Calculated properties

AuCNi3 (space group Pm-3m) by r²SCAN -> lightness in the CIE L*a*b* color space 80, colour parameter a* -3, CIELAB b* 17, colour coordinate C* (CIELAB) 18
As2Hf4PSb (space group P-6m2) by r²SCAN -> lightness in the CIE L*a*b* color space 77, colour parameter a* 1, CIELAB b* 12, colour coordinate C* (CIELAB) 12
GeIn3Pd12 (space group P4/mmm) by r²SCAN -> lightness in the CIE L*a*b* color space 85, colour parameter a* 0.00, CIELAB b* 4, colour coordinate C* (CIELAB) 4
BaPSb (space group P21/m) by r2SCAN+rVV10 -> lightness in the CIE L*a*b* color space 75, colour parameter a* 1, CIELAB b* 8, colour coordinate C* (CIELAB) 8
Y3MoB7 (space group Cmcm) by r²SCAN -> lightness in the CIE L*a*b* color space 71, colour parameter a* -1, CIELAB b* 3, colour coordinate C* (CIELAB) 3
CrFeNi2 (space group I-4m2) by r²SCAN -> lightness in the CIE L*a*b* color space 84, colour parameter a* -1, CIELAB b* 1, colour coordinate C* (CIELAB) 1
Ag4Ca5Sn (space group P4/mmm) by r²SCAN -> lightness in the CIE L*a*b* color space 80, colour parameter a* 5, CIELAB b* 7, colour coordinate C* (CIELAB) 9
AgSSeSn (space group P4mm) by r2SCAN+rVV10 -> lightness in the CIE L*a*b* color space 52, colour parameter a* 10, CIELAB b* -17, colour coordinate C* (CIELAB) 20